First-principles data

rev-vdW-DF2 run on RuO4 adsorbed on Al-terminated RuAl(100) precovered with 16.7 H per nm², 1.07 nm² cell (remark: the surface itself rearranges; the layer rearranges into a higher form than its reference, and a lower one may exist) finished: q_Bader(ads) = -5.17 e, ΔWF on adsorption = -0.29 eV, top harmonic vibrational frequency of the adsorbed species = 566 cm-1
HSE06 on r2SCAN geometries run on amorphous Ga-Zn mixed oxide with a molar Ga-to-Zn ratio of 2:1, Zn atom (neighbours O at 2.01, 2.02 and 2.26 Å; H at 1.66 Å; nearest metal Ga at 2.85 Å; 1.66 Å from the defect) at an O vacancy holding one H (charge 0; as H on metal; the missing O was bonded to 2 Ga and 2 Zn; nearest metals Zn at 1.9 Å, Ga at 2.0 Å, Zn at 2.4 Å, Ga at 2.4 Å and Zn at 3.4 Å) (remark: not checked against measurements; a learned potential made the glass; it may ionize in a larger cell; the isotropic part lacks core polarization; this form is never the stable one in HSE06) finished: zinc-67 isotropic hyperfine constant = 34.8 MHz, smallest-magnitude principal value of the ⁶⁷Zn hyperfine tensor = 28.6 MHz, principal value of A(⁶⁷Zn) with the second-largest magnitude = 30.2 MHz, ⁶⁷Zn hyperfine tensor eigenvalue of greatest magnitude = 45.5 MHz